Computed values

bixbyite indium sesquioxide, zirconium incorporated on the indium sublattice paired with an indium vacancy, charge -1, spin 1/2, on the In site with 6 O at a mean 2.18 Å and the In site with 6 O at a mean 2.19 Å, about C1 symmetry, nucleus: In with 6 O at 2.10 to 2.27 Å, 2.22 Å from the atom with the most spin / PBEsol on HSE06 geometries (remark: this charge is never the stable one; the isotropic part lacks core polarization) / A_iso(¹¹⁵In) -88.9 MHz / anisotropic ¹¹⁵In hyperfine interaction constant b (A∥ = a + 2b) -2.32 MHz
zinc-blende InP (space group F-43m), Au on In's site, charge +1, spin 3/2, about Td symmetry, nucleus: In with 4 P at 2.56 to 2.57 Å, 8.33 Å from the atom with the most spin, mean of 12 alike / HSE06 (remark: the ground state is unsure; the isotropic part lacks core polarization) / A_iso(¹¹⁵In) -2.03 MHz / anisotropic ¹¹⁵In hyperfine interaction constant b (A∥ = a + 2b) 0.69 MHz